Computed values

SiHMe3 adsorbed on bare bixbyite Y2O3(111) (coverage 0.52 per nm², intact) was studied in RPBE-D3//r²SCAN+rVV10 (remark: not checked against measurements; at best metastable, as a reacted form is lower in r2SCAN+rVV10), where its adsorption energy E_ads (negative = exothermic) equals -0.82 eV.

Within HSE06-D3(BJ)//r²SCAN+rVV10, the ligand transfer F* + Sn(acac)2 → acac* + SnF(acac), which hands acac to a top Mg atom (originally bonded to 5 F) on (110) MgF2 surface (1.58 nm² cell) (remark: not checked against measurements) is found to have an adsorption energy before reaction (negative if bound) of -1.49 eV, a ΔE_r from isolated reactants to desorbed products of -0.68 eV, a ΔE from separated reactants to adsorbed products, prior to desorption of -0.95 eV and an E_des of the gaseous product of 0.27 eV.

The P-Al pair (PSi–AlSi) in Si2N2O (Cmc21, orthorhombic) (charge 0, atom: P with 1 O at 1.52 Å and 3 N at 1.65 Å, part of the defect) was studied in r²SCAN ΔSCF (remark: such values missed their lab check, which had only other elements), where its P 2p core-level binding energy shift relative to substitutional P on the Si site in charge state +1 equals -0.91 eV, its P 2p BE shift due to initial-state effects, relative to the P-on-Si defect at q = +1 equals -0.96 eV and its core-hole screening contribution to the P 2p binding-energy shift with respect to substitutional P_Si with charge +1 equals 0.05 eV.

An N atom (in Cl2H3N2Si; bonded to 2 H and N; accepting an H bond from N, donating an H bond to N) of the adsorbed product of the step N-SiCl3* + N2H4 → N-SiCl2(NHNH2)* + HCl (earlier: SiCl4 binds at N-H and loses Cl as HCl) on β-Si3N4 (0001) with surface densities of 6.0 nm⁻² for NH2 and 6.0 nm⁻² for NH (coverage 0.67 per nm²) was studied in r²SCAN ΔSCF on r²SCAN+rVV10 geometries (remark: not checked against measurements; the product may have lower forms), where its N 1s core-electron binding energy shift (ΔCEBE) relative to N bound to 2 H and N in an isolated N2H4 molecule equals -1.47 eV, its ΔBE_initial-state(N 1s) vs. N bonded to 2 H and N in N2H4(g) equals 0.10 eV and its final-state contribution to the N 1s core-level shift relative to N bonded to 2 H and N in gas-phase N2H4 equals -1.57 eV.

Within DFT-r2SCAN, an O vacancy with added Cl near the interface of SiO2 on Si0.75Ge0.25(001) strained to Si (0.3 Å into the Si0.75Ge0.25 from interface 1) (remark: one site in one model; shallow levels aren't counted) is found to have a charge state with minimum formation energy at the Si0.75Ge0.25 VBM of 1 e and a stable charge state at the CBM of Si0.75Ge0.25 of -1 e.

holmium-doped HfO2 in the polar Pca2_1 phase, Ho on 12.5% of cation sites with compensating V_O on 3.12% of O sites (stress-free, one quasi-random Hf28Ho4O62 cell) was studied in DFT-PBEsol, where its direction-averaged clamped-strain static permittivity equals 23.5, its clamped static relative permittivity along a (long axis) equals 20.3, its ε_22^S (static) equals 23.8 and its polar-axis (c) static dielectric constant, strain-clamped equals 26.4.

a V_N–H complex near the SiO2/polar GaN interface (1.3 Å into the GaN from interface 1, the Ga face, (0001), of GaN against SiO2) was studied in TASK (remark: one site in one model; shallow levels aren't counted; the passivant doesn't stay bonded at the defect; includes a wider rearrangement of the stack; its depth differs with its charge), where its charge state with minimum formation energy at the GaN VBM equals 4 e and its stable charge state at the CBM of GaN equals 0.00 e.

Within ωB97M-V/SMD//B3LYP-D4 with no outer waters and a literature proton hydration energy, the acid dissociation [TiO(H3SiO4)2(H2O)3] ⇌ [Ti(H3SiO4)2(OH)3(H2O)]⁻ + H⁺ in water (ligand, in any protonation state: silicate) (remark: this method missed its lab check; the method's mean absolute error on like measurements is 4.1 log units) is found to have a pK_a at 25 °C of 3.9 and a Δ_rG° at 25 °C of 22.0 kJ mol⁻¹.

The reaction Si-H + CH3OH → Si-OCH3 + H2 of one molecule with one Si-H bond in a-SiC:H with 42 at.% H (modeled as Si40C44H60) (at one 1.5 Å bond picked for a low transition state and for a low product, with the attacked Si bonded to 1 H and 3 C, and the leaving H to 1 Si) was studied in r²SCAN+rVV10 (remark: the glass is a bond-switching model), where its change in zero-point energy on forming the prereaction complex from the gas-phase molecule and the empty glass equals 0.07 eV, its ZPE of the transition state minus that of the free gas and the empty glass equals -0.07 eV and its zero-point energy correction to the energy of reaction (from the gas-phase molecule and the empty glass, with the by-product released as free gas) equals -0.18 eV.

gaseous LaCl3(OH2) (name: aquatrichlorolanthanum) was studied in G0W0@ωB97X-D3(BJ)//ωB97X-D3(BJ) (remark: not checked against measurements), where its negative of the energy of occupied level 1 relative to vacuum, counted from the highest, degenerate levels grouped equals 11.1 eV, its negative of the energy of occupied level 2 relative to vacuum, counted from the highest, degenerate levels grouped equals 11.5 eV, its negative of the energy of occupied level 3 relative to vacuum, counted from the highest, degenerate levels grouped equals 11.9 eV, its negative of the energy of occupied level 4 relative to vacuum, counted from the highest, degenerate levels grouped equals 12.1 eV, its negative of the energy of occupied level 5 relative to vacuum, counted from the highest, degenerate levels grouped equals 15.2 eV and its negative of the energy of occupied level 6 relative to vacuum, counted from the highest, degenerate levels grouped equals 17.5 eV.

substitutional As on the Ga site near the As-terminated In0.5Ga0.5As(001) surface covered with Al2O3 (5.4 Å into the In0.5Ga0.5As from interface 2, the lower As-terminated (001) face of In0.5Ga0.5As against Al2O3, at a site bonded to 4 As) was studied in DFT-HSE06 (remark: one site in one model), where its total spin magnetization in charge state -2 equals 0.00 Bohr magnetons, its shortest bond length of the As atom, to As, charge state -2 equals 2.492 Å and its IAO charge on the arsenic atom (q = -2) equals 0.20 e.

Within PBEsol ΔSCF on r²SCAN+rVV10 geometries, a C atom (in C5MoO5; bonded to O and Mo, and to 3 Co of the surface) of the adsorbed product of the step Mo(CO)6 → Mo(CO)5* + CO* on clean (0001) surface of cobalt (coverage 1.19 per nm²) (remark: its lab check passed, but had no case like this; the product may have lower forms) is found to have a C 1s binding energy (referenced to the Fermi level, calibrated to one measured line) of 285.42 eV.

the gas-phase reaction SiH(OCH3)3 + H2 → SiH2(OCH3)2 + CH3OH was studied in CCSD(T)//ωB97X-D3(BJ), where its enthalpy change of the reaction at 298 K equals 112.5 kJ mol⁻¹.

Within r²SCAN+rVV10, WS2 (tungsten sulfide) (P63/mmc, hexagonal) (2H polytype, in tension along [10-10], other stresses relaxed) is found to have a strain perpendicular to both the pulling direction and [-12-10] at 1% axial extension of -0.1 %, a strain perpendicular to both the pulling direction and [-12-10] at 2.5% axial extension of -0.4 %, a strain perpendicular to both the pulling direction and [-12-10] at 5% axial extension of -0.8 %, a strain perpendicular to both the pulling direction and [-12-10] at 7.5% axial extension of -1.3 %, a strain perpendicular to both the pulling direction and [-12-10] at 10% axial extension of -1.7 % and a strain perpendicular to both the pulling direction and [-12-10] at 12.5% axial extension of -2.1 %.

An O atom (bonded to 2 Ga and 1 Zn; to 2 Ga without the defect; 3.61 Å from the defect) at an O vacancy (charge 0; the missing O was bonded to 2 Ga and 1 Zn; nearest metals Ga at 1.5 Å, Ga at 1.6 Å, Zn at 3.3 Å, Ga at 3.3 Å and Ga at 3.5 Å) in amorphous GaZnO_x (Ga/Zn = 2/1) was studied in LAK on r²SCAN geometries (remark: such values missed their lab check; a learned potential made the glass), where its nuclear quadrupole coupling constant C_Q of ¹⁷O equals 5.79 MHz.

Within DD-PBE0 on HSE06 geometries, Mn incorporated on the Si sublattice (MnSi) in zinc-blende Si0.5Ge0.5 (an ordered alloy, charge 0, spin 3/2, about C3v symmetry, nucleus: Si with 4 Ge at 2.40 to 2.41 Å, 3.92 Å from the atom with the most spin, mean of 6 alike) (remark: may be spin-contaminated; sensitive to the k-mesh; the isotropic part lacks core polarization) is found to have a Fermi-contact hyperfine coupling a for silicon-29 of -4.32 MHz and a ²⁹Si anisotropic hyperfine parameter b (with A∥ = a + 2b) of 0.50 MHz.